NaCa3Zr4N8 (R-3m) was studied in DFT (r2SCAN) (remark: the magnetic order is undecided), where its magnetic moment equals 0.05 μB/atom.
Within DFT (r2SCAN), AlNbN2 (P63/mmc) is found to have a volume of 9.4 Å³/atom.
Within r2SCAN+rVV10, Mg4(CN2)3Cl2 (P-3m1) is found to have a bulk modulus of 52 GPa.
Within r2SCAN+U, CuTa12Mo11O48 (Fmm2) is found to have a magnetic moment of 0.00 μB/atom.
Al4O2(BO4)(BO3) (Cmc21) was studied in DFT (r2SCAN), where its calculated band gap equals 5.56 eV.
Ag12Mo4O17 (P2/m) was studied in DFT (r2SCAN), where its volume equals 14.9 Å³/atom.
Within DFT (r2SCAN), a (10-14)-oriented surface of BeO (R3m) is found to have a surface energy of 1.89 J/m2.
Zn2TeSe (I-42d) was studied in hybrid DFT (HSE06), where its volume equals 25.9 Å³/atom.